DFT results

Crystal	Space group	Case	Method	Calculated band gap [eV]
ordered W<sub>0.5</sub>Mo<sub>0.5</sub>PtAl<sub>2</sub>	Pmmm	-	HSE06	0.00
ordered Hf<sub>0.5</sub>Zr<sub>0.5</sub>TiAs	I4mm	at a pressure of 2.5 GPa	HSE06	0.00